formula, case, theory, remark, result
MoOI3 adsorbed on Si-terminated Mo3Si(110), -, detailed balance with unit sticking on optB88-vdW//rev-vdW-DF2, the same calculation in rev-vdW-DF2 missed its lab check on binding energies, lg(k_des/s⁻¹) at T = 200 °C -23.4; lg(k_des/s⁻¹) at T = 300 °C -16.0; lg(k_des/s⁻¹) at T = 400 °C -10.8
Cl-terminated Si(001)-(2×1), "reaction AsH3(g) + Cl* → AsH2* + HCl(g) (exchange with a surface group; the two bonds swap partners) at a surface Ge atom next to Ge, surface supercell of 2.36 nm²", r2SCAN+rVV10, not checked against measurements, "adsorption energy before reaction (negative if bound) -0.13 eV; E_rxn (separated products vs. separated reactants) -0.03 eV; reaction energy to the adsorbed product state, referenced to the separated reactants, before desorption 0.15 eV"
"TiN (100), bare", "reaction Mo(NtBu)2(NMe2)2 → Mo(NtBu)2(NMe2)* + NMe2* (Mo(NtBu)2(NMe2)2 = bis(tert-butylimido)bis(dimethylamido)molybdenum) at a full inhibitor layer of ethanol (bound by EtOH → C2H5O* + ½ H2; 6.7 per nm²), less one molecule per cell,, supercell area of 1.78 nm²", rev-vdW-DF2//r2SCAN+rVV10, not checked against measurements, "apparent barrier (transition state vs. separated reactants) 1.58 eV; transition-state energy relative to the adsorbed state 2.14 eV; change in transition-state energy due to the inhibitor (inhibited − uninhibited, most favorable site on each) 3.76 eV"
gaseous TeEt2, name: diethyltellurium, r2SCAN-D4//ωB97X-D3(BJ), not checked against measurements, vertical ionisation energy (VIE) 7.52 eV; adiabatic IP 7.49 eV
free pair of neutral beryllium and argon atoms, "ΔE = E_pair − ΣE_atom, lowest electronic state identified", scalar-relativistic ωB97M-V, not checked against measurements, E_int at R = 2.2 Å 0.842 eV; E_int at R = 2.4 Å 0.535 eV; E_int at R = 2.6 Å 0.327 eV; E_int at R = 2.8 Å 0.190 eV; E_int at R = 3 Å 0.105 eV; E_int at R = 3.25 Å 0.043 eV
gas-phase dissociative electron attachment e⁻ + SeMe(vinyl) → SeMe⁻ + C2H3, -, ωB97M-V//ωB97X-D3(BJ), not checked against measurements, reaction threshold energy from thermochemistry at 0 K 1.42 eV
Ga-adatom-stabilized clean GaN(000-1)-(2×2) surface, "reaction CH4(g) → CH3* + H* (dissociative adsorption; CH3 goes to the Ga adatom and H to the N rest atom) at an adatom and the nearest rest atom (bare Ga and bare N), surface supercell of 1.05 nm²", transition-state theory on r2SCAN+rVV10, this method missed its lab check on barriers, log10 of the reaction rate per free site in s⁻¹ from the gas at 1 Torr and 700 °C -0.4; log10 of the reaction rate per free site in s⁻¹ from the gas at 1 Torr and 900 °C 0.3; log10 of the reaction rate per free site in s⁻¹ from the gas at 1 Torr and 1100 °C 0.9
amorphous indium gallium zinc oxide with an atomic ratio of In:Ga:Zn = 5:1:3, "In atom (neighbours O at 2.06, 2.13 and 2.17 Å; nearest metal Zn at 2.71 Å; 2.14 Å from the defect) with the most spin in its sphere at an O vacancy holding one H (charge 0; as H on metal; the missing O was bonded to 2 In, 1 Ga and 1 Zn; nearest metals Ga at 2.0 Å, In at 2.1 Å, In at 2.2 Å, Zn at 2.4 Å and In at 3.4 Å)", LAK on r2SCAN geometries, a learned potential made the glass; this form is never the stable one in HSE06, local s spin magnetization inside the PAW sphere 0.176 electrons; α minus β p-electron population in the atom's PAW sphere 0.114 electrons; net spin of d character in the atom's projector augmented-wave sphere -0.009 electrons
Si, "iron–hydrogen defect pair (Fe_i–H_i), charge +1, spin 1, about Cs symmetry, nucleus: Si with 4 Si at 2.34 to 2.53 Å and 1 Fe at 2.35 Å, 2.35 Å from the atom with the most spin", r2SCAN on HSE06 geometries, -, spin-up minus spin-down electron count in the atom's Voronoi cell 0.018 electrons
"missing O atom with H added, near the boundary of amorphous Al2O3 on amorphous SiO2", "a-Al2O3 side of interface 1, d = 1.2 Å", HSE06, one site in one model; the passivant doesn't stay bonded at the defect; includes a wider rearrangement of the stack; this method missed its lab check, "Et − Ev (+3/+1), a-Al2O3 2.30 eV"
bare W(110), "reaction SiMe2(nBu)(NMe2) → C8H20NSi* + H* (by C-H scission; SiMe2(nBu)(NMe2) = butyl(dimethylamino)dimethylsilane), 1.13 nm² cell", rev-vdW-DF2//r2SCAN+rVV10, not checked against measurements, "E(adsorbed products) − E(separated reactants), with the surface annealed -2.44 eV"
(0001) surface of β-Si3N4 covered by 6.0 NH2 and 6.0 NH per nm², "reaction N-H* + N-SiH(NMe2)2* → (N)2SiH(NMe2)* + HNMe2 (later ligand exchange; following N-H* + SiH(NMe2)3 → N-SiH(NMe2)2* + HNMe2; the grafted Si is bonded to one NH of the surface), surface supercell of 1.50 nm²", rev-vdW-DF2//r2SCAN+rVV10, not checked against measurements; may be largely strain, "reaction energy including product desorption 1.29 eV; ΔE_rxn (adsorbed products, before desorption) 1.03 eV; desorption energy E_des (gaseous product) 0.26 eV"